Calculated properties

Q: What does PBE give for Cu2InGaO4 (space group P-3m1)?
A: The K0 is 130 GPa.

Q: What does MEAM (force field) give for trigonal Fe2MnNi9 (space group P-3m1, No. 164)?
A: The K0 is 182 GPa.

Q: What does MACE-MPA-0 (machine-learned potential) give for tetragonal N5NbTi3Zr (space group I4mm, No. 107)?
A: The K0 is 258 GPa.

Task: estimate the PBEsol result for ilmenite-type MgO3Sn.
Answer: K0 151 GPa